Simulation summary

SrNiIrGaGe (P4/nmm), (001) surface; r2SCAN (remark: on the Sr side of (001), C next to Sr, H to Ir); E_ads(dissociated CH₄, adjacent fragments, r2SCAN): 0.21 eV
TiNi₆Pt₄ZnAl₈ (I4/mmm), (1110) surface; r2SCAN (remark: on (1 1 10), C next to Ti, H to Pt); E_ads(dissociated CH₄, adjacent fragments, r2SCAN): 0.20 eV
TaWGe (P6̄2m), (112̄1) surface; r2SCAN (remark: on the WGe side of (11−21), C next to W, H to Ta and W); E_ads(dissociated CH₄, adjacent fragments, r2SCAN): -0.65 eV
Ra5N3 (C2/m), (100) surface; r2SCAN (remark: on (100), C next to Ra, H to N); E_ads(dissociated CH₄, adjacent fragments, r2SCAN): -0.67 eV
ScRhZrRuTe₂ (R3m), (112̄0) surface; r2SCAN (remark: on (11−20), C next to Ru and Zr, H to Ru and Sc); E_ads(dissociated CH₄, adjacent fragments, r2SCAN): -0.51 eV
Zn₁₆SiTe₁₅ (I4̄3m), (110) surface; r2SCAN (remark: on the Zn4SiTe3 side of (110), C next to Si, H to Si and Zn); E_ads(dissociated CH₄, adjacent fragments, r2SCAN): -0.88 eV
LuIr4B4 (P42/nmc), (001) surface; r2SCAN (remark: on the Lu side of (001), nearest to Ir and Lu); E_ads(dissociated CH₄, adjacent fragments, r2SCAN): 0.13 eV
La2Ru3Os (R-3m), (10-11) surface; r2SCAN (remark: on (10−11), next to La and Ru); E_ads(dissociated CH₄, adjacent fragments, r2SCAN): -0.70 eV
La3OsIr2In3 (P-62m), (10-10) surface; r2SCAN (remark: on (10−10), nearest to Ir and La); E_ads(dissociated CH₄, adjacent fragments, r2SCAN): -0.13 eV
YNiIn₂ (I4mm), (110) surface; r2SCAN (remark: on (110), C next to Ni, H to In, Ni and Y); E_ads(dissociated CH₄, adjacent fragments, r2SCAN): 0.39 eV
HfGa₂Al (I4̄m2), (112) surface; r2SCAN (remark: on (112), C next to Ga and Hf, H to Al and Hf); E_ads(dissociated CH₄, adjacent fragments, r2SCAN): 0.02 eV
Y2ThRu (Pnma), (010) surface; r2SCAN (remark: on (010), C next to Y, H to Th and Y); E_ads(dissociated CH₄, adjacent fragments, r2SCAN): -1.23 eV
Al2Nb6O11 (P-3m1), (0001) surface; r2SCAN (remark: on (0001), C next to Al, H to O); E_ads(dissociated CH₄, adjacent fragments, r2SCAN): 0.05 eV
Ti₅Re₃Ru (I4mm), (001) surface; r2SCAN (remark: on the second side of (001), C next to Ti, H to Re and Ti); E_ads(dissociated CH₄, adjacent fragments, r2SCAN): -0.59 eV
IrPd₄Cu₉Ga₂ (Cmmm), (041) surface; r2SCAN (remark: on (041), C next to Ir, H to Cu and Ir); E_ads(dissociated CH₄, adjacent fragments, r2SCAN): -0.13 eV
ThIrIn (P-62m), (11-21) surface; r2SCAN (remark: on the ThIr side of (11−21), nearest to Ir and Th); E_ads(dissociated CH₄, adjacent fragments, r2SCAN): 0.29 eV
HfNiGe (Pnma), (101) surface; r2SCAN (remark: on (101), nearest to Hf and Ni); E_ads(dissociated CH₄, adjacent fragments, r2SCAN): -0.92 eV
LuScCu₄ (F4̄3m), (100) surface; r2SCAN (remark: on (100), C next to Lu and Sc, H to Cu, Lu and Sc); E_ads(dissociated CH₄, adjacent fragments, r2SCAN): -0.92 eV
SnIr₂Te₂S (Pc), (010) surface; r2SCAN (remark: on (010), C next to Ir, H to Ir and Sn); E_ads(dissociated CH₄, adjacent fragments, r2SCAN): 0.04 eV
Sc₃ZrCo₂Ga₂ (Pn3̄m), (110) surface; r2SCAN (remark: on the Sc2CoGa side of (110), C next to Sc, H to Co, Sc and Zr); E_ads(dissociated CH₄, adjacent fragments, r2SCAN): -0.77 eV
YTcN₂ (Pnma), (103) surface; r2SCAN (remark: on (103), C next to Tc, H to Tc and Y); E_ads(dissociated CH₄, adjacent fragments, r2SCAN): -0.61 eV
La₃RuPt₂In₃ (P6̄2m), (112̄1) surface; r2SCAN (remark: on the RuIn side of (11−21), nearest to Ru); E_ads(dissociated CH₄, adjacent fragments, r2SCAN): 0.25 eV
LuNiSn (Pnma), (101) surface; r2SCAN (remark: on (101), nearest to Ni); E_ads(dissociated CH₄, adjacent fragments, r2SCAN): -1.09 eV
Sr₇Ta₂O₁₂ (R32), (011̄2) surface; r2SCAN (remark: on (01−12), C next to Sr, H to O); E_ads(dissociated CH₄, adjacent fragments, r2SCAN): 0.00 eV
Lu20Pa3HfZrAl15C32 (P1), (001) surface; r2SCAN (remark: on the LuAl7 side of (001), C next to Lu, H to C); E_ads(dissociated CH₄, adjacent fragments, r2SCAN): 0.32 eV
ScNiGe (Pnma), (101) surface; r2SCAN (remark: on (101), nearest to Ni); E_ads(dissociated CH₄, adjacent fragments, r2SCAN): -0.94 eV
Zr₃Ni₃Sb₄ (I4̄3d), (110) surface; r2SCAN (remark: on (110), nearest to Ni and Zr); E_ads(dissociated CH₄, adjacent fragments, r2SCAN): -0.15 eV
TbIrGa (Pnma), (210) surface; r2SCAN (remark: on (210), nearest to Ir); E_ads(dissociated CH₄, adjacent fragments, r2SCAN): 0.02 eV
ThPtSi (I41md), (112) surface; r2SCAN (remark: on the Pt side of (112), nearest to Pt and Th); E_ads(dissociated CH₄, adjacent fragments, r2SCAN): 0.28 eV
Ni₆IrZn₃Ga₂ (Pmmm), (311) surface; r2SCAN (remark: on (311), C next to Ir, H to Ir and Ni); E_ads(dissociated CH₄, adjacent fragments, r2SCAN): -0.21 eV
Ba₂HfZrN₄ (Pmma), (001) surface; r2SCAN (remark: on (001), C next to Ba, H to N); E_ads(dissociated CH₄, adjacent fragments, r2SCAN): 0.00 eV
Zn₂TaN₃ (Cmc2₁), (100) surface; r2SCAN (remark: on (100), C next to Zn, H to N); E_ads(dissociated CH₄, adjacent fragments, r2SCAN): -0.01 eV